DFT results

Within GGA-PBEsol, wurtzite SiC (strained +2.25% in shear between [0001] and [11-20]) is found to have a mean distance to the nearest neighbour of 1.877 Å, a shortest distance from Si to its first shell of neighbours of 1.877 Å and a longest distance from Si to its first shell of neighbours of 1.896 Å.

Within GGA-PBEsol, RbN2 in I4/mmm (in the unit cell of RbO2) is found to have a mean distance to the nearest neighbour of 1.717 Å and a mean distance from the N site to its first shell of neighbours of 1.167 Å.

Within r²SCAN, MoAg2 in Immm (in the unit cell of MoPt2) is found to have a mean distance to the nearest neighbour of 2.760 Å and a mean distance from the Ag site to its 12 nearest neighbours of 2.777 Å.

Within GGA-PBEsol, InBN2 in P-4m2 ((001) plane strained biaxially by -3%, remaining dimensions unchanged) is found to have a mean distance to the nearest neighbour of 1.739 Å, a shortest distance from In to its first shell of neighbours of 2.085 Å and a longest distance from In to its first shell of neighbours of 2.085 Å.

Within GGA-PBEsol, CuScO2 in P63/mmc (on the lattice of CuInO2) is found to have a mean distance to the nearest neighbour of 1.937 Å and a mean distance from the Sc site to its 6 nearest neighbours of 2.168 Å.

Within GGA-PBEsol, NaRhO2 in R-3m (in the unit cell of NaCoO2) is found to have a mean distance to the nearest neighbour of 2.056 Å and a mean distance from the Rh site to its 6 nearest neighbours of 2.004 Å.

Within GGA-PBEsol, ordered In0.5Al0.5P in P3m1 ((0001) plane strained biaxially by -4.5%, remaining dimensions unchanged) is found to have a mean distance to the nearest neighbour of 2.346 Å, a shortest distance from Al to its first shell of neighbours of 2.310 Å and a longest distance from Al to its first shell of neighbours of 2.330 Å.

HfTaC in P3m1 (on the lattice of HfMoC) was studied in GGA-PBEsol, where its mean distance to the nearest neighbour equals 2.180 Å and its mean distance from the Ta site to its 3 nearest neighbours equals 2.158 Å.

hexagonal graphite (C) (-4.5% [11-20] uniaxial strain, lateral dimensions fixed) was studied in rev-vdW-DF2, where its mean distance to the nearest neighbour equals 1.383 Å, its shortest distance from C to its first shell of neighbours equals 1.383 Å and its longest distance from C to its first shell of neighbours equals 1.414 Å.

body-centered cubic V ((110) plane strained biaxially by +1.5%, remaining dimensions unchanged) was studied in GGA-PBEsol, where its mean distance to the nearest neighbour equals 2.575 Å, its shortest distance from V to its first shell of neighbours equals 2.575 Å and its longest distance from V to its first shell of neighbours equals 2.600 Å.

Within GGA-PBEsol, hexagonal diamond Si (strained +2.25% in shear between [1-100] and [11-20]) is found to have a mean distance to the nearest neighbour of 2.339 Å, a shortest distance from Si to its first shell of neighbours of 2.339 Å and a longest distance from Si to its first shell of neighbours of 2.365 Å.

LuZnSn in F-43m (on the lattice of LuAuSn) was studied in GGA-PBEsol, where its mean distance to the nearest neighbour equals 2.840 Å and its mean distance from the Zn site to its 8 nearest neighbours equals 2.840 Å.

Within GGA-PBEsol, ScN in Fm-3m (on the lattice of TiN) is found to have a mean distance to the nearest neighbour of 2.103 Å and a mean distance from the Sc site to its 6 nearest neighbours of 2.103 Å.

Mo2CAl in P-6m2 (in the unit cell of Mo2CSi) was studied in GGA-PBEsol, where its mean distance to the nearest neighbour equals 2.256 Å and its mean distance from the Al site to its 6 nearest neighbours equals 2.590 Å.

Within GGA-PBEsol, Ti2Mo in P-3m1 (in the unit cell of W2Mo) is found to have a mean distance to the nearest neighbour of 2.688 Å and a mean distance from the Ti site to its 8 nearest neighbours of 2.744 Å.

Within GGA-PBEsol, CuAu-ordered Ga0.5Al0.5N ((001) plane strained biaxially by +2.4%, remaining dimensions unchanged) is found to have a mean distance to the nearest neighbour of 1.939 Å, a shortest distance from Ga to its first shell of neighbours of 1.980 Å and a longest distance from Ga to its first shell of neighbours of 1.980 Å.

Nb3Ag in Cmmm (on the lattice of Mo3Ag) was studied in GGA-PBEsol, where its mean distance to the nearest neighbour equals 2.692 Å and its mean distance from the Nb site to its first shell of neighbours equals 2.870 Å.

zinc-blende AlAs in F-43m (+4.5% uniaxial strain along [001], other dimensions held) was studied in GGA-PBEsol, where its mean distance to the nearest neighbour equals 2.497 Å, its shortest distance from As to its first shell of neighbours equals 2.497 Å and its longest distance from As to its first shell of neighbours equals 2.497 Å.

In2GaN3 in P-3m1 ((0001) plane strained biaxially by +3%, remaining dimensions unchanged) was studied in GGA-PBEsol, where its mean distance to the nearest neighbour equals 2.278 Å, its shortest distance from Ga to its first shell of neighbours equals 2.225 Å and its longest distance from Ga to its first shell of neighbours equals 2.225 Å.

MgO in Fm-3m (+4.5% shear strain between [110] and [001]) was studied in GGA-PBEsol, where its mean distance to the nearest neighbour equals 2.108 Å, its shortest distance from Mg to its first shell of neighbours equals 2.108 Å and its longest distance from Mg to its first shell of neighbours equals 2.109 Å.

V3HfCN3 in P4mm (on the lattice of Ti3HfCN3) was studied in GGA-PBEsol, where its mean distance to the nearest neighbour equals 2.040 Å and its mean distance from the V site to its 6 nearest neighbours equals 2.152 Å.

Within GGA-PBEsol, TiNbMoAl in F-43m (on the lattice of TiNbMoRu) is found to have a mean distance to the nearest neighbour of 2.705 Å and a mean distance from the Al site to its 8 nearest neighbours of 2.705 Å.

Ca3PCl3 in Pm-3m (+3% biaxial strain in the (001) plane, other dimensions held) was studied in GGA-PBEsol, where its mean distance to the nearest neighbour equals 2.825 Å, its shortest distance from P to its first shell of neighbours equals 2.813 Å and its longest distance from P to its first shell of neighbours equals 2.897 Å.

Within GGA-PBEsol, NaLi2Bi in Fm-3m (on the lattice of NaLi2Sb) is found to have a mean distance to the nearest neighbour of 2.933 Å and a mean distance from the Bi site to its 8 nearest neighbours of 2.933 Å.